1. Rb2PdHg2Cl8 [C2/m], +0.75% shear strain between [010] and [001]: r2SCAN+SOC elastic strain energy 0.022 meV/atom, σ$_{shear}$ 0.025 GPa
2. monoclinic Li$_{2}$Mg$_{2}$TlGaO$_{6}$ [C2], +1.5% biaxial strain in the (001) plane: r2SCAN meta-GGA elastic strain energy 4.044 meV/atom, average in-plane stress (σ$_{xx}$ + σ$_{yy}$)/2 (tensile > 0) 4.253 GPa
3. tetragonal SrLa$_{2}$S$_{2}$F$_{4}$ [I4/mmm], +1% biaxial strain in the (001) plane, other dimensions held: PET-MAD-S 1.6 (machine-learned potential) elastic strain energy 2.274 meV/atom, average in-plane stress (σ$_{xx}$ + σ$_{yy}$)/2 (tensile > 0) 1.964 GPa
4. wurtzite AlN [P63mc], -0.5% uniaxial strain along [0001]: DFT-LDA elastic strain energy 0.259 meV/atom, applied uniaxial stress (σ > 0 for tension) -1.638 GPa